Calculated properties

formula, symmetry, case, theory, remark, "estimated mean separation of thermally excited kinks (25 °C, independent-kink approximation) [nm]"
Cu, Fm-3m, "kink in a ledge lying along [011] on the (100) surface plane, modeled as a stepped and kinked (11 -2 1) surface, not reconstructed, inter-kink distance = 7.6 Å, terrace width = 9.3 Å", r2SCAN+rVV10 on rescaled PBEsol geometries, this method missed its lab check; not converged with the slab's thickness or the k-mesh, 28